First-principles data

Compound & Symmetry & Case & Theory & Remark & Result \\
\hline
D022 NbAl3 & I4/mmm & V substituting for Al (site 2 of 2), 1 in 27 & PBEsol & - & substitution energy E_sub 1.70 eV \\
Ti5In4Al & P4/mmm & - & MS1 & - & N(E) within ~0.2 eV of EF 0.705 states/eV per atom \\
CoAl₃ & P6₃/mmc & neutral vacant Co site, 32-atom cell, Al-rich & HSE06 & doubtful: it includes the strain energy of another functional's geometry & ΔEf 1.53 eV \\
K₂HSBr & P2₁/m & - & mBEEF & doubtful: it includes the strain energy of another functional's geometry & ΔEf -1.37 eV/atom \\
(112̄0)-oriented BaMgAuAg surface & R3m & 7.1 Å film & PBEsol & doubtful & N(E) within ~0.2 eV of EF 0.538 states/eV per atom \\
HfTi₅C₃N₃ & P4mm & neutral vacant N site (site 2 of 3), 48-atom cell, from the pure elements & HSE06 & doubtful: it includes the strain energy of another functional's geometry & ΔEf 2.66 eV \\
VRuRh₄ & P2/m & - & r²SCAN & - & crystal density 11.52 g cm⁻³; avg. NN distance rNN 2.636 Å; average nearest-neighbor distance around Ru (CN = 12) 2.649 Å \\
CaMgIn & P31m & neutral Ca on the Mg site, 27-atom cell & r²SCAN & - & N(E) within ~0.4 eV of EF 0.552 states/eV per atom \\